First-principles data

## 3R-Ta2CS2 (space group #166)
HSE06+D3(BJ) results
average DOS within approximately ±0.2 eV of the Fermi level: 0.233 states/eV per atom

## MnCo (space group #221)
DFT-PBEsol results
average DOS within approximately ±0.2 eV of the Fermi level: 0.899 states/eV per atom
mean Fermi velocity ⟨vF⟩: 3.136 10⁵ m/s
spin polarization near EF: 81.46 %
maximum site-projected spin moment: 2.713 Bohr magnetons

## La3CoSn (space group Pm-3m), +1.6% biaxial strain in the (111) plane
DFT-PBEsol results
average DOS within approximately ±0.2 eV of the Fermi level: 0.774 states/eV per atom
strain energy: 4.783 meV/atom
average in-plane stress (tensile positive): 1.660 GPa

## PtLaO4 (space group #2)
DFT-HSE06 results
remark: doubtful: the run may have ended in a false, metastable or unconverged electronic or spin state
average DOS within approximately ±0.2 eV of the Fermi level: 0.169 states/eV per atom

## V3B4 (space group #71), uniaxial strain ∥ [100]: -1%
DFT-r2SCAN results
average DOS within approximately ±0.2 eV of the Fermi level: 0.385 states/eV per atom
strain energy: 1.667 meV/atom
uniaxial stress (tension positive): -6.362 GPa

## InGaSbP (space group P4/nmm), on the lattice of InGaSbAs
BLYP results
remark: doubtful
average DOS within approximately ±0.2 eV of the Fermi level: 0.370 states/eV per atom

## GaTiSr2N (space group #123)
DFT-PBEsol results
average DOS within approximately ±0.2 eV of the Fermi level: 0.723 states/eV per atom
spin polarization near EF: 56.06 %
Hill shear modulus: 39.45 GPa
polycrystalline Young's modulus (Hill): 96.27 GPa
second-order elastic constant C11: 105.6 GPa
second-order elastic constant C12: 3.89 GPa

## TaSrN2 (space group #166)
r2SCAN+D3(BJ) results
average DOS within approximately ±0.2 eV of the Fermi level: 0.334 states/eV per atom
mean Fermi velocity ⟨vF⟩: 5.831 10⁵ m/s

## AlCuPdIr (space group #216), uniaxial strain ∥ [110]: -1%
DFT-PBEsol results
average DOS within approximately ±0.2 eV of the Fermi level: 0.374 states/eV per atom
mean Fermi velocity ⟨vF⟩: 5.437 10⁵ m/s
strain energy: 0.830 meV/atom
uniaxial stress (tension positive): -2.044 GPa

## Mn2SrSb2 (space group #164)
DFT-PBEsol results
remark: not the ground state
average DOS within approximately ±0.2 eV of the Fermi level: 1.208 states/eV per atom
spin polarization near EF: -51.50 %
maximum site-projected spin moment: 3.246 Bohr magnetons

## WTa3 (space group Cmmm)
rev-vdW-DF2 results
average DOS within approximately ±0.2 eV of the Fermi level: 1.060 states/eV per atom
mean Fermi velocity ⟨vF⟩: 4.979 10⁵ m/s

## Sc2HfTe4 (space group Cmmm)
DFT-HSE06 results
average DOS within approximately ±0.2 eV of the Fermi level: 0.442 states/eV per atom
Hill shear modulus: 34.54 GPa
polycrystalline Young's modulus (Hill): 84.93 GPa
ν_VRH: 0.230
longitudinal sound velocity vl (polycrystalline): 3.836 km s⁻¹
isotropic aggregate VS: 2.273 km s⁻¹

## GaTi3C (space group #63), uniaxial strain ∥ [001]: -2.4%, transverse dimensions constant
r2SCAN+SOC results
average DOS within approximately ±0.2 eV of the Fermi level: 0.607 states/eV per atom
strain energy: 9.040 meV/atom
uniaxial stress (tension positive): -8.882 GPa

## Co2RuNb (space group #123), shear strain of +3% between the [001] and [110] directions
SCAN+rVV10 results
average DOS within approximately ±0.2 eV of the Fermi level: 0.858 states/eV per atom
mean Fermi velocity ⟨vF⟩: 3.615 10⁵ m/s
strain energy: 6.375 meV/atom
τ: 5.538 GPa

## Hf3S3SeTe2 (space group #157)
DFT (LDA) results
average DOS within approximately ±0.2 eV of the Fermi level: 0.185 states/eV per atom

## Fe3As2 (space group P-3m1), on the lattice of Ru3As2
DFT (LDA) results
average DOS within approximately ±0.2 eV of the Fermi level: 1.295 states/eV per atom
spin polarization near EF: -40.18 %
maximum site-projected spin moment: 1.818 Bohr magnetons